Calculated properties

r²SCAN run on orthorhombic Ce2O2Cl5 (space group #65) finished: formation energy = -2.34 eV atom⁻¹
PET-MAD-S 1.6+D3(BJ) (machine-learned potential) run on trigonal NaKRbSb (space group #164) finished: C44 = 9.07 GPa, Poisson's ratio (Voigt–Reuss–Hill average) = 0.203, longitudinal acoustic velocity (polycrystalline average) = 3.107 km/s, transverse acoustic velocity vT in polycrystalline form = 1.896 km/s, θD from the mean sound velocity = 184.7 K
PBEsol+DMFT run on BaNbN2O8 (space group P-3m1) finished: largest screened d-shell local moment in the paramagnetic phase = 0.583 μB, largest instantaneous d-electron local moment = 1.468 μB, effective mass enhancement = 1.913
TM run on cubic Tl3Pu (space group #221), +3% biaxial strain parallel to (111) finished: magnetic moment per atom = 0.00 μB/atom